First-principles data

r²SCAN predicts that Cl substituting for Cu at the coincidence interface of Al-terminated θ-CuAl2(001) with Ta-terminated WC-type TaN(0001) (substituting for Cu 3.1 Å from the interface plane, one solute atom per 1.08 nm², matched at 3:15 surface cells, rotated by 15°, TaN strained by 0.1% and -3.7%) (remark: not checked against measurements; an idealized interface, with no sites tried inside the TaN; the solute relaxes over 1 Å off that site) has a segregation energy from its most stable form, off the lattice sites beside an empty Cu site, in bulk CuAl2 (negative if bound) of -0.59 eV.